Calculated properties

## TaMoMn (space group Imma)
SevenNet-l3i5 (machine-learned potential) results
wavenumber of the lowest-lying optical phonon at the Brillouin zone centre (negative if imaginary): 83.67 1/cm

## Hf5As4 (space group I4/m)
r2SCAN results
average DOS within approximately ±0.2 eV of the Fermi level: 0.533 states/eV per atom

## Ru7Pt (space group Fmm2)
PET-MAD-S 1.6 (machine-learned potential) results
formation energy from the elements: 0.01 eV per atom

## Ti4RuAu (space group P4/mmm), uniaxial strain ∥ [001]: +3.6%
PBEsol results
average DOS within approximately ±0.2 eV of the Fermi level: 0.588 states/eV per atom
σ_uniaxial (tensile > 0): 4.244 GPa